DFT results

crystal, theory, valence band discontinuity ΔE_v (positive if higher in SrHfO₃) [eV], calculated band gap of SrHfO₃ [eV], calculated band gap of Sr₀.₅Ca₀.₅Zr₀.₂₅Ti₀.₇₅O₃ [eV]
SrHfO3/Sr0.5Ca0.5Zr0.25Ti0.75O3 on KTaO3(001), a dielectric-dependent hybrid with spin–orbit coupling, -0.462, 6.31, 3.84